When Al5InP6 (space group Pmm2) (at the lattice parameters of InAl5As6) is calculated with PET-MAD-S 1.6 (machine-learned potential), the arithmetic mean of the Voigt and Reuss shear moduli is 40.78 GPa, the VRH-averaged elastic modulus E is 96.82 GPa, the Poisson's ratio νH in the Hill approximation is 0.187, the vL (polycrystal) is 6.460 km/s, the transverse sound velocity vt of the polycrystalline aggregate is 4.008 km/s and the ΘD (elastic) is 457.7 K.
We ran PET-OMat-S (machine-learned potential) on AlB2-type yttrium diboride (space group P6/mmm) and found that its arithmetic mean of the Voigt and Reuss shear moduli is 147.3 GPa, its VRH-averaged elastic modulus E is 332.8 GPa, its elastic modulus C11 is 333.2 GPa, its elastic modulus C12 is 36.01 GPa, its elastic modulus C13 is 73.59 GPa and its elastic modulus C33 is 315.4 GPa.
When β-indium monoselenide is calculated with rev-vdW-DF2, the arithmetic mean of the Voigt and Reuss shear moduli is 13.31 GPa, the VRH-averaged elastic modulus E is 34.07 GPa, the total-energy difference E − E_R3m is 1.83 meV atom⁻¹ and the Poisson's ratio νH in the Hill approximation is 0.280.
When In2NiCu2Ag3 (space group Amm2) is calculated with PET-OMat-S (machine-learned potential), the arithmetic mean of the Voigt and Reuss shear moduli is 26.84 GPa, the VRH-averaged elastic modulus E is 73.71 GPa, the Poisson's ratio νH in the Hill approximation is 0.373, the vL (polycrystal) is 3.765 km/s, the transverse sound velocity vt of the polycrystalline aggregate is 1.695 km/s and the ΘD (elastic) is 223.9 K.
We ran PET-MAD-S 1.6 (machine-learned potential) on ScIrAs (space group P-62m) and found that its arithmetic mean of the Voigt and Reuss shear moduli is 65.17 GPa, its VRH-averaged elastic modulus E is 171.5 GPa, its elastic modulus C11 is 253.4 GPa, its elastic modulus C12 is 105.4 GPa, its elastic modulus C13 is 109.3 GPa and its elastic modulus C33 is 241.3 GPa.
We ran PET-OMat-S (machine-learned potential) on In5B2P4As3 (space group R3m) and found that its arithmetic mean of the Voigt and Reuss shear moduli is 13.33 GPa, its VRH-averaged elastic modulus E is 37.26 GPa, its elastic modulus C11 is 65.63 GPa, its elastic modulus C12 is 59.97 GPa, its elastic modulus C13 is 40.13 GPa and its elastic modulus C33 is 146.2 GPa.
When GaTlPAs (space group Pmm2) (at the lattice parameters of InGaPAs) is calculated with PET-OMat-S (machine-learned potential), the arithmetic mean of the Voigt and Reuss shear moduli is 28.06 GPa, the VRH-averaged elastic modulus E is 73.13 GPa, the Poisson's ratio νH in the Hill approximation is 0.303, the vL (polycrystal) is 3.973 km/s, the transverse sound velocity vt of the polycrystalline aggregate is 2.112 km/s and the ΘD (elastic) is 240.1 K.
When PdNi (space group P63/mmc) is calculated with MACE-MPA-0 (machine-learned potential), the arithmetic mean of the Voigt and Reuss shear moduli is 70.90 GPa, the VRH-averaged elastic modulus E is 187.0 GPa, the elastic modulus C11 is 262.2 GPa, the elastic modulus C12 is 135.8 GPa, the elastic modulus C13 is 108.9 GPa and the elastic modulus C33 is 316.9 GPa.